DFT results

r²SCAN predicts that Chevrel phase Mo6InSe8 [R-3] has a ΔH_f of -0.6 eV/atom.
r²SCAN gives ZrNi2B2 [I4/mmm] a ΔH_f of -0.7 eV/atom.
r²SCAN gives PaSc3Tc3 [R3m] a ΔH_f of -0.3 eV/atom.
r²SCAN gives Pd2Mg3Y2 [C2/m] a ΔH_f of -0.6 eV/atom.